At the r2SCAN level, tetragonal MgYScPd2 [I-4m2] shows a volume per atom of 21.0 Å³ per atom.